DFT results

grain-boundary diffusion of W in the bcc Mo Σ13 (431)[-111] symmetric tilt boundary / RPBE (remark: the same calculation in r2SCAN missed its lab check) / E_seg relative to the most stable bulk Mo site (negative = bound): 0.01 eV